With r2SCAN+D3(BJ), we obtain for a free-standing 2D crystal of tellurobismuthite (Bi$_2$Te$_3$) (2 ML) a mean distance to the nearest neighbour of 3.097 Å, a height between the outermost atoms of 18.03 Å and a mean spacing of the layers of 10.50 Å.